DFT results

| formula | symmetry | system | method | remark | result |
|---|---|---|---|---|---|
| Pb$_2$SnS$_3$ | Immm | (001) facet, 18.6 Å film | TPSS | - | vacuum work function 3.78 eV |
| SrCuPtGe2 | I-4m2 | (100) surface, 6.4 Å film | r2SCAN | - | vacuum work function 3.71 eV |
| chalcopyrite CdSnAs$_2$ | I$\bar{4}$2d | Ga on the Sn site, 1 in 8 | AM05 | - | calculated energy gap between occupied and unoccupied states 0.000 eV |
| CsOsNO$_3$ | Pnma | - | HISS+SOC | - | calculated smallest valence-to-conduction band gap at the same k-point 5.088 eV |
| CoPt$_3$Ni$_3$ | Imm2 | - | LDA | - | calculated bandgap energy 0.00 eV |
| AgGeTaO$_5$ | C2/c | neutral vacancy on the Ag sublattice, 32-atom cell, from the pure elements | PBEsol | - | formation energy E$_f$ 0.28 eV |
| ordered WSSe$_{0.5}$Te$_{0.5}$ | P3m1 | neutral vacancy on the S sublattice (site 3 of 4), 36-atom cell | r2SCAN+rVV10 | - | net spin magnetisation per cell 0.089 μ_B; largest atomic spin magnetic moment 0.019 μ_B |
| Hf$_2$Nb$_2$In | I4/mmm | - | r2SCAN | - | lattice parameter along the a axis 3.432 Å; lattice constant c 17.21 Å |
| Pb7SnS6Se2 | P-1 | - | HSE06 | - | lattice parameter along the a axis 4.245 Å; length of lattice vector b 7.348 Å; lattice constant c 14.70 Å |
| MgCdHgZnS4 | I-4 | - | WC | doubtful: it includes the strain energy of another functional's geometry | mixing enthalpy with respect to I$\bar{4}$2m Mg$_2$HgZnS$_4$ and I$\bar{4}$2m Cd$_2$HgZnS$_4$ 0.196 meV atom⁻¹ |
| SbSeO | C2 | sheet, 3 layers | HLE17 | - | calculated smallest valence-to-conduction band gap at the same k-point 1.842 eV |
| ordered Cd$_{0.2}$Zn$_{0.8}$S$_{0.4}$Se$_{0.6}$ | R3m | (11$\bar{2}$0) facet, 6.0 Å film | LDA | - | calculated smallest valence-to-conduction band gap at the same k-point 1.839 eV |